Computed values

Q: What does r2SCAN+SOC give for Cu2ZnSiSe4 in I-4 (remark: The undoped crystal's own electrons and holes change the coefficient by 10 μV/K or more up to 10¹⁸ per cm³ at 900 K, and the second set's often at heavier doping and lower temperature too. Those values hang on the gap, and on giving electrons and holes the same relaxation time. r2SCAN usually makes a gap too narrow. HSE06 gives these bands a gap of 1.87 eV)?
A: The Seebeck coefficient Sa of the undoped material at 600 K is -679 μV K⁻¹, the Seebeck coefficient Sa of the undoped material at 900 K is -453 μV K⁻¹, the Seebeck tensor component Scc at 600 K without doping is -630 μV K⁻¹ and the Seebeck tensor component Scc at 900 K without doping is -420 μV K⁻¹.

Q: What does r2SCAN+SOC give for scheelite-type silver pertechnetate?
A: The Seebeck coefficient Sa of the undoped material at 900 K is -586 μV K⁻¹ and the Seebeck tensor component Scc at 900 K without doping is -868 μV K⁻¹.

Q: What does HSE06+SOC give for Pt5AlP in P4/mmm?
A: The Seebeck coefficient Sa of the undoped material at room temperature is 0 μV K⁻¹, the Seebeck coefficient Sa of the undoped material at 600 K is 1 μV K⁻¹, the Seebeck coefficient Sa of the undoped material at 900 K is 3 μV K⁻¹, the Seebeck tensor component Scc at room temperature without doping is 1 μV K⁻¹, the Seebeck tensor component Scc at 600 K without doping is 0 μV K⁻¹ and the Seebeck tensor component Scc at 900 K without doping is -2 μV K⁻¹.

Task: estimate the HSE06+SOC result for tetragonal AgHg₂GaS₄ in I4̄2m, #121.
Answer: intrinsic Seebeck coefficient at 900 K -509 μV K⁻¹